DFT results

| compound | symmetry | theory | remark | formation energy [eV per atom] |
|---|---|---|---|---|
| monoclinic S6 Sn1 Ta1 Ti1 | Cm | BEEF-vdW | doubtful: it includes the strain energy of another functional's geometry | -0.91 |